Computed values

With LAK on r²SCAN geometries, we obtain for an O atom (bonded to 1 In and 3 Zn; 3.81 Å from the defect) at an O vacancy (charge +2; the missing O was bonded to 1 In, 1 Ga and 2 Zn; nearest metals Ga at 2.4 Å, In at 2.5 Å, Zn at 2.5 Å, Zn at 2.8 Å and Ga at 3.2 Å) in low-density a-InGaZnO4 model with ρ = 5.53 g·cm⁻³ (remark: such values missed their lab check; a learned potential made the glass) a C_Q(¹⁷O) of 2.52 MHz.